First-principles data

When the reaction SiH2Cl2(g) → SiH2Cl* + Cl* (dissociative adsorption; SiH2Cl goes to the P atom and Cl to the Ge atom) at the two atoms of one dimer (bare Ge and bare P) on otherwise hydrogen-covered germanium (001)-(2×1) surface (lateral cell area of 2.56 nm²) is calculated with r2SCAN+rVV10, the bond distance of the new Si-P bond in the product state is 2.26 Å and the bond distance of the new Cl-Ge bond in the product state is 2.47 Å.